First-principles data

hydroxyl-covered monoclinic HfO2(-111) with OH densities of 2.3 nm⁻² (terminal) and 2.3 nm⁻² (bridging), C atom (bonded to 3 H and C) of intact adsorbed BuNH2, coverage 0.76 per nm²
functional: r²SCAN ΔSCF on r²SCAN+rVV10 geometries
remark: not checked against measurements
core-level C 1s binding-energy shift (relative to C bonded to 3 H and C in gaseous BuNH2): -0.42 eV
initial-state part of the C 1s shift (relative to C bonded to 3 H and C in gaseous BuNH2): 0.58 eV
final-state (screening) part of the C 1s shift (relative to C bonded to 3 H and C in gaseous BuNH2): -1.00 eV